First-principles data

vdW-DF3-opt2 predicts that N-site As (next to 4 Ta) in Ta2ZrN4 [No. 63] (12.5% As doping) has a mean density of states in a window of roughly ±0.4 eV centred on E_F of 0.226 states/eV per atom.

r2SCAN meta-GGA predicts that P-site Se (site 2 of 3) in In6P3AsSb2 [No. 6] (1/6 substitution) has a cell parameter a of 7.595 Å, a cell length b of 4.403 Å, a unit cell dimension c of 10.71 Å, an average bond length at the dopant site (4 nearest neighbors) of 2.785 Å and a relative change in volume per atom of 2.392 %.

DFT (PBEsol) predicts that PtCo4Ir [No. 164] has a cell parameter a of 2.605 Å, a unit cell dimension c of 12.38 Å, a mass density of 14.21 g/cm³, an average nearest-neighbor distance ⟨d_NN⟩ of 2.474 Å and a separation of the closest pair of atoms of 2.409 Å.

r2SCAN+rVV10 predicts that Hf2Sb [No. 139] has a mean density of states in a window of roughly ±0.2 eV centred on E_F of 0.790 states/eV per atom and a ⟨v_F⟩ of 3.150 10⁵ m/s.